Calculated properties

r2SCAN shifted to the HSE06 gap run on K5BaH7 (Cmcm, no. 63) finished: n(0) = 1.64, ε_inf = 2.69, real part of the complex refractive index at 589 nm = 1.69, optical anisotropy Δn in the long-wavelength limit = 0.022, birefringence (λ = 589 nm) = 0.025, V_d = 18
DFT (r2SCAN) run on SrZn2In (Pmma, no. 51) finished: interband contribution to ε_2 at 3 eV = 10, interband contribution to ε_2 at 5 eV = 4.3
DFT (r2SCAN) run on CoPt4Cu (P4/mmm) finished: 3d-projected electron count per Co site in the occupied bands = 7.6, mean energy of the filled cobalt 3d states measured from the Fermi level = -2.85 eV, 5d-projected electron count per Pt site in the occupied bands = 9.0, mean energy of the filled platinum 5d states measured from the Fermi level = -3.33 eV, 3d-projected electron count per Cu site in the occupied bands = 9.7, mean energy of the filled copper 3d states measured from the Fermi level = -2.41 eV
DFT (r2SCAN) run on SrAu2Ga (R-3m, no. 166) finished: 5d-projected electron count per Au site in the occupied bands = 9.7, mean energy of the filled gold 5d states measured from the Fermi level = -4.87 eV, 4s-projected electron count per Ga site in the occupied bands = 1.5, mean energy of the filled gallium 4s states measured from the Fermi level = -6.56 eV, 4p-projected electron count per Ga site in the occupied bands = 2.7, mean energy of the filled gallium 4p states measured from the Fermi level = -3.11 eV
r2SCAN+rVV10 run on Rb3Ca2NpS6 (C2/m, no. 12) finished: ⟨V_Bader⟩(Rb) = 27.5 Å^3, ⟨V_Bader⟩(Ca) = 13.6 Å^3, ⟨V_Bader⟩(Np) = 18.3 Å^3, ⟨V_Bader⟩(S) = 33.4 Å^3
hybrid DFT (HSE06) run on Ti3VN4 (Pm-3m) finished: calculated band gap E_g = 0.0 eV
DFT (r2SCAN) run on Co3RuGa4 (Pmmm) finished: net magnetic moment μ = 0.0 Bohr magnetons per atom
DFT (r2SCAN) run on Nb3Rh4Zn (Pmma, no. 51) finished: average Bader charge of Nb = 1.15 e, average Bader charge of Rh = -0.91 e, average Bader charge of Zn = 0.18 e
DFT (r2SCAN) run on Ti3Ta2C4 (C2/m, no. 12) finished: Ti 3d projected DOS at the Fermi level (states/eV per Ti atom) = 0.37, Ta 5d projected DOS at the Fermi level (states/eV per Ta atom) = 0.52, C 2p projected DOS at the Fermi level (states/eV per C atom) = 0.076
hybrid DFT (HSE06) run on Cs2SrCu2Cl6 (C2/m, no. 12) finished: calculated smallest direct gap = 4.30 eV, calculated SOC-corrected band gap = 4.19 eV
DFT (r2SCAN) run on TiTa3Cr8 (P3m1) finished: ε′(633 nm) = 8.9, imaginary dielectric function ε_2(633 nm) = 39
DFT (r2SCAN) run on Fe2NiPt3 (Cmmm, no. 65) finished: net magnetic moment μ = 1.5 Bohr magnetons per atom
DFT (r2SCAN) run on Sr2Au15In2 (R-3m, no. 166) finished: distance between nearest gold atoms = 2.77 Å, distance between nearest indium atoms = 2.87 Å, d_NN(Sr–Au) = 3.34 Å
r2SCAN+rVV10 run on Hg2ZnSe3 (Cc) finished: single-crystal elastic constant C44 = 14.9 GPa, single-crystal elastic constant C55 = 14.5 GPa, single-crystal elastic constant C66 = 20.0 GPa, single-crystal elastic constant C15 = 7.5 GPa, single-crystal elastic constant C25 = -7.2 GPa, single-crystal elastic constant C35 = 0.3 GPa
r2SCAN+rVV10 run on barium selenide (R3m, no. 160) finished: electron effective mass in the ab plane = 0.53 m_0, electron m* (∥ c) = 0.60 m_0
r2SCAN+rVV10 run on C28H34CoN4O12 (P-1, no. 2) finished: local magnetic moment on Co = 2.59 Bohr magnetons
DFT (r2SCAN) run on MnCo4Zn (C2/m) finished: principal EFG component V_zz at the Mn site = 1.86 ×10²¹ V/m², asymmetry parameter η of the Mn EFG tensor = 0.36, absolute value of the nuclear quadrupole coupling constant of manganese = 14.9 MHz, highest NQR transition frequency for Mn = 4.36 MHz, principal EFG component V_zz at the Zn site = 2.17 ×10²¹ V/m², asymmetry parameter η of the Zn EFG tensor = 0.05
DFT (r2SCAN) run on Rh5CuGa4 (P4/mmm) finished: absorption cross section per unit volume of a small sphere in water from 400 to 700 nm = 16 μm²/μm³, absorption cross section per unit volume of a small sphere in water from 700 to 1350 nm = 5.7 μm²/μm³
DFT (r2SCAN) run on perovskite LaPdO3 finished: 5d-projected electron count per La site in the occupied bands = 1.1, mean energy of the filled lanthanum 5d states measured from the Fermi level = -4.20 eV, 4f-projected electron count per La site in the occupied bands = 0.2, mean energy of the filled lanthanum 4f states measured from the Fermi level = -3.12 eV, 4d-projected electron count per Pd site in the occupied bands = 8.2, mean energy of the filled palladium 4d states measured from the Fermi level = -3.70 eV
r2SCAN+rVV10 run on K3Pr2AcSe6 (C2/m, no. 12) finished: hole effective mass along a = 0.71 m_0, hole mass along the b-axis = 0.72 m_0, effective mass of holes along c* = 2.6 m_0
r2SCAN+rVV10 run on LaRuSb2 (P4/nmm, no. 129) finished: single-crystal elastic constant C11 = 153 GPa, single-crystal elastic constant C12 = 67.7 GPa, single-crystal elastic constant C13 = 52.9 GPa, single-crystal elastic constant C33 = 112 GPa, single-crystal elastic constant C44 = 46.4 GPa, single-crystal elastic constant C66 = 70.3 GPa
r2SCAN+rVV10 shifted to the HSE06 gap run on trigonal GST-147 finished: n(0) = 6.33, ε_inf = 40.1, real part of the complex refractive index at 589 nm = 5.00, optical anisotropy Δn in the long-wavelength limit = 0.568, birefringence (λ = 589 nm) = 1.103, direct absorption edge (α = 1 μm⁻¹) = 0.60 eV
r2SCAN+SOC run on Rb3AlS3 (C2/m, no. 12) finished: SOC-induced valence-band spin splitting = 0.00 meV, valence-band spin-splitting coefficient α = 0.00 eV Å, SOC-induced conduction-band spin splitting = 0.00 meV, spin-splitting parameter α of the conduction band = 0.00 eV Å
r2SCAN+U run on SrNi2V2O8 (R-3, no. 148) finished: single-crystal elastic constant C11 = 187 GPa, single-crystal elastic constant C12 = 86.5 GPa, single-crystal elastic constant C13 = 53.4 GPa, single-crystal elastic constant C33 = 85.9 GPa, single-crystal elastic constant C44 = 48.6 GPa, single-crystal elastic constant C14 = -4.7 GPa
DFT (r2SCAN) run on Sr3CaAu (Cm, no. 8) finished: maximum ρλ over the transport axes = 55.5 ×10⁻¹⁶ Ω m², current spin polarization = -11 %
r2SCAN+U run on K4MnMo3O12 (P-1, no. 2) finished: single-crystal elastic constant C44 = 19.5 GPa, single-crystal elastic constant C55 = 11.6 GPa, single-crystal elastic constant C66 = 13.4 GPa, single-crystal elastic constant C14 = 5.5 GPa, single-crystal elastic constant C15 = -3.8 GPa, single-crystal elastic constant C16 = 2.5 GPa
r2SCAN+rVV10 run on KAtCl4 (I4/mcm, no. 140) finished: average Bader charge of K = 0.87 e, average Bader charge of At = 1.38 e, average Bader charge of Cl = -0.56 e
DFT (r2SCAN) run on VRh4Zn2In (P4/mmm, no. 123) finished: principal EFG component V_zz at the In site = -1.17 ×10²¹ V/m², asymmetry parameter η of the In EFG tensor = 0.00, absolute value of the nuclear quadrupole coupling constant of indium = 21.9 MHz, highest NQR transition frequency for In = 3.65 MHz
DFT (r2SCAN) run on Rh2CoGa (P4/mmm, no. 123) finished: local magnetic moment on Rh = 0.49 Bohr magnetons, local magnetic moment on Co = 2.32 Bohr magnetons
r2SCAN+U shifted to the HSE06 gap run on NiIn2GeO6 (R3, no. 146) finished: refractive index perpendicular to the c axis at 589 nm = 2.07, refractive index along the c axis at 589 nm = 2.02
DFT (r2SCAN) run on Ta2VMo6 (C2/m, no. 12) finished: principal EFG component V_zz at the Ta site = 1.68 ×10²¹ V/m², asymmetry parameter η of the Ta EFG tensor = 0.15, absolute value of the nuclear quadrupole coupling constant of tantalum = 129 MHz, highest NQR transition frequency for Ta = 27.6 MHz, principal EFG component V_zz at the V site = -0.79 ×10²¹ V/m², asymmetry parameter η of the V EFG tensor = 0.37
r2SCAN+U+rVV10 run on CdFe2I2Br6 (P-3, no. 147) finished: mean atomic spin moment of iron including its induced spin density = 5 Bohr magnetons